compound  space group  system  measured  method  remark  result
monoclinic Ge₂Te₃  C2/m  -  -  evGW0  -  calculated E_g 1.93 eV
rhombohedral BiFeO₃  R3c  -  BiFeO3 (perovskite): saturation moment per atom 0.01 μB (in a saturating field, 5 K, weak ferromagnetism of canted antiferromagnet, epitaxial film, SQUID magnetometry)  DFT (r2SCAN)  -  magnetization M 0.00 Bohr magnetons per atom
monoclinic Zr₃Te₄S₂  C2/m  -  -  rev-vdW-DF2  -  ΔE_f -1.13 eV/atom
cubic Ba₆Mg₂₃  Fm3̄m  -  -  DFT (r2SCAN)  the magnetic order is undecided  maximum local magnetic moment 0.03 μB; J_s 0.01 T; magnitude of the spin polarisation of the Fermi-level density of states 1 %
monoclinic MgCd₂Te₃  Cc  -  -  DD-r2SCANH with spin-orbit coupling  -  calculated E_g 2.31 eV
tetragonal Li₃YMg₄  P4/mmm  -  -  DFT (r2SCAN)  -  line resistivity at 8 nm linewidth and 300 K (square cross-section, r2SCAN with any spin-orbit coupling correction) 24.3 μΩ·cm; τ_Drude (300 K, r2SCAN, SOC-corrected where applicable) 12.3 fs; ρ_ph(77 K) from Ziman's formula (r2SCAN, with any SOC correction) 2.56 μΩ·cm; plasma energy ħω_p calculated with r2SCAN, including any SOC shift 4.91 eV; temperature coefficient of the phonon-limited resistivity at 300 K (r2SCAN, with any spin-orbit correction) 0.368 % per K; resistivity anisotropy ρ_max/ρ_min 1.81
tetragonal Ag₂Cu₂TiS₄  I4̄2m  -  -  r2SCAN+rVV10  -  calculated E_g 1.15 eV
monoclinic MgSc₂S₃  C2/m  -  -  DFT (r2SCAN)  -  volume per atom 17.7 Å³/atom
rhombohedral Tm₂Fe₁₇C₃  R3̄m  -  -  DFT (r2SCAN)  4f levels left out  calculated E_g 0.00 eV
tetragonal Ho₂Cu₄GaSi₃  P4mm  -  -  DFT (PBEsol)  -  ρ(300 K) for 8 nm × 8 nm wire 26.3 μΩ·cm
tetragonal ordered CdTe₀.₂S₀.₈  I4̄  (210)-oriented surface  -  r2SCAN+rVV10  -  ionization potential 6.02 eV
AgInSnS4  P4122  carriers: both  -  HSE06 with spin-orbit coupling where it matters, over all directions  -  conduction-band effective mass 0.16 mₑ